r2SCAN+rVV10 gives the band of the symmetric C-H stretch of CH3 bonded to C (one mode per cell) at the reacting site after the step O-SiMe3* + ZnEt2 → O-ZnEt* + SiMe3Et (earlier: SiMe3(NMe2) binds at O-H and loses NMe2 as HNMe2) on Q³ α-cristobalite SiO2(101) surface (4.9 SiOH nm⁻²) (1.6 nm² cell) (remark: the product may have lower forms) an avg. bond length (stretching bonds) of 1.095 Å and a Cartesian force constant of the bonded pair projected onto the bond axis of 29.2 eV/Å².
r2SCAN+rVV10//rev-vdW-DF2 predicts that SiCl4 on Si-terminated PtSi(011) (cell axes b < a < c) pre-covered with 10.1 Pt/nm² (1.58 nm² cell) (remark: the same calculation in rev-vdW-DF2 missed its lab check on clean surfaces; it binds differently on the clean surface) has a ΔE_ads relative to the clean surface (positive = weaker adsorption) of -0.37 eV.
r2SCAN+rVV10 predicts that the etch step (*Si)2(*SiCl)GeCl + Cl(g) → (*Si)(*SiCl)GeCl2 + *Si• (Cl• breaking the Ge-Si back bond, from the Ge side) on Si0.5Ge0.5(100) (2×1) reconstruction with one Cl on each atom of the dimers (at a site where one Ge atom starts bonded to Cl at 2.16, Si at 2.40, Si at 2.41, Si at 2.46 Å, 1.22 nm² cell) (remark: its electronic state is in doubt; one random arrangement of the alloy) has a bond distance of the new Ge–Cl bond in the final state of 2.20 Å.
DFT-HSE06 predicts that a titanium substitutional on hafnium neighboring a vacancy on the oxygen sublattice (Ti_Hf–V_O) in ferroelectric orthorhombic hafnia (charge -1, spin 1/2, on the O site with 4 Hf at a mean 2.18 Å, about C1 symmetry, nucleus: Hf with 6 O at 2.04 to 2.21 Å, 3.35 Å from the atom with the most spin) (remark: hardly checked against measurements for such a metal; the electron may be partly the host's own; the isotropic part lacks core polarization) has a ¹⁷⁷Hf HFC principal value Aii (lowest in magnitude) of -2.40 MHz, a ¹⁷⁷Hf principal hyperfine coupling constant (middle by magnitude) of -4.19 MHz and a ¹⁷⁷Hf principal hyperfine coupling constant (largest in magnitude) of -5.16 MHz.
HSE06 on r2SCAN geometries predicts that germanium (space group Fd-3m) with a substitutional titanium concentration of 1.4×10²¹ atoms/cm³ (3.12 at.%) (periodic array of neutral dopants, at the undoped r2SCAN lattice, no spin-orbit coupling, conduction band edge taken at L) (remark: not checked against measurements) has a mean energy of the second-lowest Ti d level in the conduction band relative to the VBM of 3.12 eV, a lower edge of the second-lowest Ti d resonance in the conduction band relative to the valence band maximum of 3.06 eV, a second-lowest Ti d CB-level top, E − E_VBM of 3.19 eV, an occupation of the second-lowest conduction-band Ti d level of 0.0 % and a share on Ti of the second-lowest Ti d level in the conduction band of 40 %.
DFT-HSE06 predicts that an adatom of Mn on free-standing monolayer 2H-WS2 (remark: such values missed their lab check) has a (+1/+2) thermodynamic transition level above the valence band edge of -0.51 eV, a (+1/+2) thermodynamic transition level below the conduction band edge of 2.87 eV, a CTL (+2/+1) w.r.t. vacuum of -6.62 eV, a (0/+1) thermodynamic transition level above the valence band edge of 1.64 eV, a (0/+1) thermodynamic transition level below the conduction band edge of 0.72 eV and a CTL (+1/0) w.r.t. vacuum of -4.47 eV.
LAK on r2SCAN geometries predicts that an In atom (bonded to 6 O at 2.16 to 2.51 Å) in amorphous In-Zn oxide (In:Zn = 1:2) (defect-free, quenched sample 3) (remark: such values missed their lab check, which had only other elements; a learned potential made the glass) has a ¹¹⁵In NQCC (C_Q) of 166 MHz.
PBE0-D3(BJ)//ωB97X-D3(BJ) gives the reactant complex of the gas-phase protolysis Ni(dmap)2 + N2H4 → Ni(NH2NH)(dmap) + Hdmap (singlet; Hdmap: 1-dimethylamino-2-propanol, dmap: 1-dimethylamino-2-propoxide) (remark: not checked against measurements) a 298 K enthalpy referenced to the isolated reactants of -32.8 kJ mol⁻¹.
r2SCAN ΔSCF on r2SCAN+rVV10 geometries predicts that an O atom (bonded to Mo, and to La of the surface) of intact adsorbed MoO2Cl2 on hydroxyl-terminated hexagonal La2O3(0001) with a surface OH density of 10.0 nm⁻² (coverage 0.83 per nm²) (remark: its lab check passed, but had no case like this; one of several forms of this termination; the surface is metastable, as it has a lower form; partly dissociated, with a bond stretched by over 18%; the substrate's O line converged slowly; a bond of the surface opens; a little less sure, as it converged slowly) has an O 1s BE shift from the substrate signal of 2.09 eV and an O 1s core-level shift from the substrate line (final-state part only) of 0.04 eV.
DFT-r2SCAN gives Mg at the Σ11 (332)[1-10] symmetric tilt grain boundary in fcc Al (substituting for Al 0.6 Å from the boundary plane, one solute atom per 1.12 nm²) (remark: this method missed its lab check) a solute segregation energy, referenced to a substitutional site in bulk Al (negative values favour segregation) of -0.17 eV.
rev-vdW-DF2 predicts that the band of the Si-H stretch of SiH bonded to three Si (3 modes per cell) at the reacting site before the step Si-H* + CoCp2 → Si-C5H5* + CoH(C5H5) on Si(100)-(2×1):H with one H bonded to each Si of every dimer (1.2 nm² cell) has an ω_harm (intensity-weighted mean) of 2081 cm⁻¹.
r2SCAN+rVV10 on rescaled rev-vdW-DF2 geometries gives zinc replacing one silicon atom in the topmost atomic plane of the nickel/silicon-terminated (010) surface of NiSi (axes b < a < c) (remark: the same calculation in rev-vdW-DF2 missed its lab check on pure metals) a Zn_Si defect formation energy with chemical potentials from solid Zn and solid Si of 0.24 eV and an energy change on moving the impurity to this site from an equivalent site 5.0 Å below the surface of -0.46 eV.